Simulation summary

[GGA-PBE] beta-MoGe2 (I4/mmm), (110) surface, 4.7 Å film: surface formation energy = 1.60 J/m^2
[GGA-PBEsol] KCu3S2 (100) surface (C2/m), t_film = 13.2 Å: surface formation energy = 0.50 J/m^2
[PW91] RuRh (R-3m), (11-20) surface, 4.0 Å film (remark: doubtful: it includes the strain energy of another functional's geometry): surface formation energy = 2.52 J/m^2
[GGA-PBE] MoN (10-10) surface (P63/mmc), t_film = 12.3 Å (remark: doubtful: it includes the strain energy of another functional's geometry): surface formation energy = 2.10 J/m^2
[PET-OMAD-S (machine-learned potential)] TiSiO4 (Cmmm), (010) surface, 15.7 Å film: surface formation energy = 1.16 J/m^2
[GGA-PBEsol] WN (10-10) surface (P63mc), t_film = 10.0 Å: surface formation energy = 1.39 J/m^2
[GGA-PBEsol] cubic TiC (001) surface, t_film = 4.3 Å: surface formation energy = 2.04 J/m^2; vs observed: TiC (Fm-3m): mean surface energy = 1.19 J/m² (polycrystal)
[GGA-PBE] α-LiAlO2 (11-20) surface, t_film = 8.5 Å: surface formation energy = 1.94 J/m^2
[GGA-PBE] Si2CGe (100) surface (P-4m2), t_film = 5.2 Å (remark: doubtful: it includes the strain energy of another functional's geometry): surface formation energy = 1.00 J/m^2
[non-SCC DFTB+LJ (tight binding)] w-BN (11-20) surface (P63mc), t_film = 12.7 Å: surface formation energy = 1.49 J/m^2
[GGA-PBEsol] δ′-Ti2N (100) surface (I41/amd), t_film = 10.3 Å: surface formation energy = 2.12 J/m^2
[LDA] GaAs (110) surface, t_film = 8.1 Å (remark: doubtful: it includes the strain energy of another functional's geometry): surface formation energy = 0.77 J/m^2; vs observed: surface energy = 0.76 J/m² ((110) face, fracture surface energy)